Simulation summary

Task: estimate the DD-PBE0 on HSE06 geometries result for a defect pair of indium incorporated on the hafnium sublattice and yttrium incorporated on the hafnium sublattice (InHf–YHf) in monoclinic HfO2 (charge -1, spin 1/2, about C1 symmetry, nucleus: Hf with 7 O at 2.03 to 2.24 Å, 2.13 Å from the atom with the most spin) (remark: this charge is never the stable one).
Answer: spin-up minus spin-down electron count in the atom's Voronoi cell -0.010 electrons